{"formula": "Sb3S4", "sg": "C2/m", "xc": "r2SCAN+rVV10", "density [g/cm³]": 4.36, "signed distance to the hull of all other phases (positive above) [meV/atom]": 87, "energy of cohesion [eV atom⁻¹]": 3.17, "total DOS at the Fermi energy [per eV per atom]": 0.10}
{"formula": "cobalt aluminum silicide (Co2AlSi2)", "sg": "P-3m1", "xc": "r2SCAN meta-GGA", "mean atomic volume [Å³/atom]": 12.0}
{"formula": "ScPd2Bi", "sg": "I4/mmm", "xc": "r2SCAN+rVV10", "enthalpy of formation [eV atom⁻¹]": -0.71}
{"formula": "Fe-Co-Sn compound Fe2Co3Sn", "sg": "C2/m", "xc": "r2SCAN meta-GGA", "net magnetization [Bohr magnetons per atom]": 1.82}